{"formula": "hexagonal Ba₄(O₂)Br₆", "sg": "P6₃mc", "xc": "r²SCAN+rVV10", "Debye mean of the sound speeds [km/s]": 1.67, "highest sound speed in any direction [km/s]": 3.31, "lowest sound speed in any direction [km/s]": 1.33, "acoustic impedance of a polycrystal [MRayl]": 14.3, "least lattice thermal conductivity at 300 K by Cahill's model [W/(m K)]": 0.33}
{"formula": "L12 Pt₃Zn", "xc": "DFT (r2SCAN)", "density [g/cm³]": 18.29, "energy above competing phases [meV/atom]": -11, "cohesive energy [eV/atom]": 4.99, "states at Fermi level [per eV per atom]": 0.91}
{"formula": "orthorhombic VCoB₂", "sg": "Pnma", "xc": "r²SCAN, from the Fermi surface", "mean plasma frequency [eV]": 2.09}
{"formula": "Pb2SeI2", "sg": "P-3m1", "xc": "hybrid DFT (HSE06)", "calculated least direct gap [eV]": 1.86}